Calculated properties

Al2Ga2PSbAs2 in Pm, No. 6 was studied in r2SCAN+D3(BJ), where its energy of mixing ΔE_mix (reference states: Ga2Al2PAs3 and Ga2Al2PSb3, both in space group Pmm2) equals 18.21 meV/atom.